Formula	Space group	System	Theory	Remark	Result	experiment
Ba3Cu2Si4	C2/m, monoclinic	-	DFT-PBEsol	-	formation energy per atom -0.40 eV/atom	-
CoSb2-type IrN2	-	-	DFT (r2SCAN)	-	cell volume per atom 9.3 Å3/atom	-
HfZr4CN4 (010) surface	Imm2, orthorhombic	9.1 Å film	DFT (r2SCAN)	-	density of states N(E) averaged over approximately E_F ± 0.2 eV 0.309 states/eV per atom	-
RhNiZn2	Fm-3m	(110) surface, 6.2 Å film	DFT (r2SCAN)	-	surface formation energy 1.81 J m-2	-
Ta2NbW3 (010) surface	Cmmm, orthorhombic	6.8 Å film	DFT (r2SCAN)	-	mean nearest-neighbour distance 2.760 Å; slab thickness d between the centres of the outermost atoms 4.545 Å; min. internuclear distance 2.746 Å	-
wurtzite ZnSe	P63mc, hexagonal	substitutional Pb on the Zn site, 1 in 18	RS-DDH	-	calculated max. energy gap near E_F 1.706 eV; calculated ε(lowest unoccupied) − ε(highest occupied) 1.706 eV	undoped ZnSe (wurtzite, P63mc): band gap = 2.83 eV (300 K, direct)
Hf4GeC2Bi	P-6m2, hexagonal	substitutional Si on the Ge site, 1 in 4	hybrid DFT (HSE06)	-	energy of substitution 0.23 eV	-
BaSr2O	Fd-3m, cubic	neutral native O interstitial, 32-atom cell	hybrid DFT (HSE06)	doubtful: a hybrid seldom loses a moment, so this one has probably kept a false state from its start	calculated ε(lowest unoccupied) − ε(highest occupied) 0.133 eV; net spin magnetization integrated over the cell 0.000 Bohr magnetons; largest local spin magnetic moment μ_spin 0.440 Bohr magnetons	-
TiTaCo2 (110) surface	P4/mmm, tetragonal	8.0 Å film	DFT (LDA)	doubtful: it includes the strain energy of another functional's geometry	surface formation energy 2.80 J m-2	-
Sc3In2Ga2N7	R3m, rhombohedral	substitutional Si on the N site (site 3 of 7), 4.76% Si	r²SCANh	-	net spin magnetization integrated over the cell 1 Bohr magnetons; largest local spin magnetic moment μ_spin 0.236 Bohr magnetons	-
GaBNP	C2/m, monoclinic	ultrathin sheet, 2 layers	HSE06+D3	-	calculated minimum direct energy gap 3.130 eV	-
Y2ScTe2	P4/mbm, tetragonal	-	hybrid DFT (HSE06)	-	calculated energy gap 0.00 eV	-